Calculated properties

CdHg₂SeTe₂ (Imm2), neutral Te vacancy (next to 2 Cd and 2 Hg), 30-atom supercell, referenced to the pure elements
functional: AM05
remark: doubtful: it includes the strain energy of another functional's geometry
formation energy: 1.93 eV

TiSn₃S₆Se₂ (C2), neutral S vacancy (site 1 of 3), 24-atom supercell, referenced to the pure elements
functional: r2SCAN
formation energy: 1.26 eV

Sr2In7Ge (P-4m2), neutral Sr interstitial, 30-atom cell, from the pure elements
functional: SG4
remark: doubtful: it includes the strain energy of another functional's geometry
formation energy: 2.15 eV

Mo2GaB (P63/mmc), neutral Mo vacancy, 32-atom cell, from the pure elements
functional: PET-OMat-S (machine-learned potential)
formation energy: 2.52 eV

AcZnPO (R-3m), neutral O interstitial, 32-atom cell, from the pure elements
functional: HSE06
remark: doubtful: it includes the strain energy of another functional's geometry
formation energy: -1.76 eV

Cd₅Hg₃S₄Se₄ (R3m), neutral Se self-interstitial, 48-atom supercell, referenced to the pure elements
functional: LDA
remark: doubtful: it includes the strain energy of another functional's geometry
formation energy: 1.25 eV

SnSi₄CGe₄ (I4̄m2), neutral Sn self-interstitial, 50-atom supercell, referenced to the pure elements
functional: PET-OMat-S (machine-learned potential)
formation energy: 3.17 eV

CaLa2Zn (Immm), neutral Ca-on-La antisite, 36-atom cell, from the pure elements
functional: MACE-MPA-0 (machine-learned potential)
formation energy: 0.34 eV